Computed values

| Formula | Space group | Case | Theory | Result |
|---|---|---|---|---|
| tetragonal AgCuZnSiSe<sub>4</sub> | I-4 | biaxially strained by +1% in the (100) plane | HSE06 | lowest optical phonon at the zone centre (negative if imaginary) 51.78 cm⁻¹ |
| monoclinic Rb<sub>2</sub>SeBr<sub>4</sub>I<sub>2</sub> | C2/m | - | PBEsol | lowest optical phonon at the zone centre (negative if imaginary) 19.73 cm⁻¹; mean electronic relative permittivity 5.527; long-wavelength refractive index (mean over directions) 2.351 |
| rhombohedral NiY<sub>2</sub>GeO<sub>6</sub> | R-3 | - | PBEsol | lowest optical phonon at the zone centre (negative if imaginary) 41.89 cm⁻¹ |
| trigonal ordered Sn<sub>0.25</sub>Ge<sub>0.625</sub>Si<sub>0.125</sub> | P3m1 | uniaxial [0001] strain of +3%, laterally clamped | r2SCAN | lowest optical phonon at the zone centre (negative if imaginary) 45.24 cm⁻¹ |
| Mg2Cu3Sb | R-3m | - | r2SCAN | lowest optical phonon at the zone centre (negative if imaginary) 60.45 cm⁻¹ |
| monoclinic Zn<sub>4</sub>Mg<sub>2</sub>Se<sub>4</sub>TeS | Cm | - | PBEsol | lowest optical phonon at the zone centre (negative if imaginary) 38.03 cm⁻¹ |
| cubic ZrPtPdMg | F-43m | - | PBEsol | lowest optical phonon at the zone centre (negative if imaginary) 82.63 cm⁻¹ |
| Mg3Cd3Se2Te4 | P3m1 | - | PBEsol | lowest optical phonon at the zone centre (negative if imaginary) 20.12 cm⁻¹ |